Simulation summary

When a neutral Si vacancy (site 1 of 3) in SnSiC2 (P3m1) (36-atom cell) is calculated with PBE (remark: doubtful: the moment doesn't fit the electron count, so bands are partly filled on this k-mesh), the net spin magnetic moment per cell is 1.784 μB and the largest atomic spin magnetic moment is 0.359 μB.
We ran PBE on a neutral vacancy on the strontium sublattice in Sr<sub>2</sub>ZrTiO<sub>6</sub> (I4/m) (30-atom cell) (remark: doubtful) and found that its net spin magnetic moment per cell is 1.994 μB.